First-principles data

## MnO (space group R-3m), fluorine-on-oxygen substitution (FO), substitution level 1/14
r²SCAN results
remark: doubtful
net spin moment of the cell: 0.000 μB
largest spin moment on one atom: 4.165 μB

## TaNbCN (space group R3m), neutral O interstitial, 28-atom cell, from the pure elements
r²SCAN results
formation energy: 0.5 eV

## CuBi$_{2}$LaSe$_{5}$ (space group P3m1), chlorine-on-selenium substitution (ClSe) (site 5 of 5), substitution level 1/20
HSEsol results
theoretical gap between filled and empty levels: 0.000 eV

## NaCuSe (space group P4/nmm), neutral interstitial xenon atom (Xe$_{i}$), 24-atom supercell, referenced to the pure elements
WC results
remark: doubtful: it includes the strain energy of another functional's geometry
formation energy: 5.1 eV

## B$_{2}$NP(11-20) (space group R3m), 8.7 Å slab
rVV10 results
ionization energy: 5.0 eV

## YTaC$_{2}$(10-10) (space group R-3m), 3.8 Å slab
PET-OMAD-S (machine-learned potential) results
surface energy: 2.8 J/m²

## SnO2 (space group P3121)
MACE-MPA-0 (machine-learned potential) results
formation energy: -1.5 eV per atom
expt.: SnO2 (rutile, P42/mnm): formation enthalpy -138.8 kcal/mol

## Ti$_{2}$CO (space group R-3m), neutral native carbon interstitial (C$_{i}$), supercell of 28 atoms
GGA-PBE results
density of states within about 0.4 eV of the Fermi level: 0.383 states/eV per atom

## SrCaH4 (space group Pmc21)
PET-MAD-S 1.6 (machine-learned potential) results
formation energy: -0.6 eV per atom

## ordered Mg$_{0.5}$Zn$_{0.5}$Se(10-10) (space group P6$_{3}$mc), 10.8 Å slab
PBE0@PBE results
ionization energy: 6.9 eV

## BiSbTe$_{3}$ (space group P2/m), 2D sheet, 1-layer
PBE+D3(BJ) results
mean distance to the nearest neighbour: 3.036 Å
height between the outermost atoms: 7.530 Å
lattice constant a: 4.291 Å
lattice constant b: 7.454 Å

## Cu$_{3}$Ge (space group P-6m2), indium-on-germanium substitution (InGe), substitution level 1/9
GGA-PBEsol results
substitution energy: 0.5 eV

## molybdomenite (PbSeO$_{3}$), 2D sheet, 1-layer
HSE06@PBE results
ionization energy: 6.9 eV

## NaCl-type SnSb(110), 17.2 Å slab
GGA-PBEsol results
surface energy: 0.5 J/m²

## ordered Mg$_{0.2}$Zn$_{0.8}$Te(11-20) (space group R3m), 8.7 Å slab
GGA-PBEsol results
ionization energy: 5.3 eV

## LiRuIn$_{2}$(110) (space group Fm-3m), 4.5 Å slab
r²SCAN results
remark: doubtful: it includes the strain energy of another functional's geometry
surface energy: 1.0 J/m²